Computed values

Compound; Space group; System; Functional; Result
Ga2PN; P4/mmm; +2.4% biaxial strain in the (001) plane, other dimensions held; HSE06; lowest q = 0 optical phonon frequency ν_opt (minus sign if imaginary) -288.4 cm^-1
Pd7Sn; Fm-3m; -; GGA-PBEsol; "lowest q = 0 optical phonon frequency ν_opt (minus sign if imaginary) 79.61 cm^-1; λe-ph 0.226; electron mean free path at 300 K 6.107 nm"
B5N2P2As; I-4m2; at 7.5 GPa; r²SCAN; lowest q = 0 optical phonon frequency ν_opt (minus sign if imaginary) 177.7 cm^-1
ScCo2Sn intermetallic; Fm-3m; at 10 GPa; r²SCAN; lowest q = 0 optical phonon frequency ν_opt (minus sign if imaginary) 212.1 cm^-1